Calculated properties

compound & system & theory & remark & mean energy of the La f level in the conduction band (above the valence band edge) [eV] & bottom of the La f level in the conduction band (above the valence band edge) [eV] & top of the La f level in the conduction band (above the valence band edge) [eV] & filling of the La f level in the conduction band [%] & share on La of the La f level in the conduction band [%] \\
\hline
ZnO (P63mc) with La on 1.39% of the Zn sites (5.9×10²⁰ cm⁻³) & periodic array of neutral dopants, at the undoped r2SCAN lattice, no spin-orbit coupling & TASK on r2SCAN geometries & not checked against measurements & 5.50 & 5.03 & 5.92 & 0.0 & 79 \\